Simulation summary

[DFT (LDA)] ordered Mg₀.₁₂₅Cd₀.₃₇₅Zn₀.₅O (Pm, monoclinic), Ga atom occupying a Cd lattice site (Ga(Cd)) (site 3 of 3), 1-in-6 replacement (remark: doubtful: it includes the strain energy of another functional's geometry): substitution energy = -2.1 eV
[MACE-MPA-0 (machine-learned potential)] YMoAs₃ (P2₁/m, monoclinic): formation enthalpy = -0.3 eV per atom
[rVV10] UPTe (I4/mmm, tetragonal), neutral Te antisite on the P site (Te(P)), 30-site supercell: density of states N(E) averaged over approximately EF ± 0.4 eV = 1.730 states/eV per atom, near-EF spin polarization = 69.21 %, cell spin magnetic moment = 17.27 μB, maximum local spin moment = 1.641 μB
[r2SCAN+D3(BJ)+SOC] Mg₃Hf₂TiN₆(1 0 0) surface (C2/m, monoclinic), 6.6 Å thick: E_vac − E_VBM = 4.0 eV
[DFT-PBEsol] Y₂MnSe₂S₂ (Imma, orthorhombic): maximum local spin moment = 4.221 μB, mixing enthalpy with respect to Fd-3m Y₂MnS₄ and Fd-3m Y₂MnSe₄ = 3.553 meV atom⁻¹
[DFT-r2SCAN] WMo₂O₆ (P4₂/mnm, tetragonal): mean atomic volume = 11 Å³ per atom
[SevenNet-0 (machine-learned potential)] Sc₃Se₂S (Immm, orthorhombic): mean atomic volume = 20 Å³ per atom
[DFT (LDA)] TlCdInBr₆(11-20) surface (P312, trigonal), 10.5 Å thick: E_vac − E_VBM = 7.0 eV